First-principles data

With transition-state theory on optB88-vdW//r2SCAN+rVV10, we obtain for the reaction Ru(PhEt)(Et-chd) → Ru(PhEt)* + Et-chd* (Ru(PhEt)(Et-chd) = (1-ethyl-1,4-cyclohexadiene)(ethylbenzene)ruthenium) at a full inhibitor layer of butanal (bound by butanal → C4H7O* + ½ H2; 5.6 per nm²) on TiN(100) (clean surface) (in-plane cell area 1.78 nm², pressure of the gas 10 Pa) (remark: not checked against measurements; from a constrained structure, not a true saddle; its electronic state is in doubt; the final products' energy is unknown; with estimated vibrations) a log10 of the net turnover frequency in s⁻¹ at 150 °C, neglecting competing reactions of -58.6, a log10 of the net turnover frequency in s⁻¹ at 250 °C, neglecting competing reactions of -47.7 and a log10 of the net turnover frequency in s⁻¹ at 350 °C, neglecting competing reactions of -40.2.

With r2SCAN+rVV10, we obtain for wurtzite-type GaN with scandium substituted on 16.7% of the cation sites ((0001) layer biaxially strained by -2%, one Ga40Sc8N48 quasirandom cell, no configurational averaging) a Ga effective coordination number of 4.0, a mean bond distance of Ga to its bonded neighbours of 1.934 Å, a Sc effective coordination number of 4.0, a mean bond distance of Sc to its bonded neighbours of 2.051 Å, a N effective coordination number of 3.9 and a mean bond distance of N to its bonded neighbours of 1.949 Å.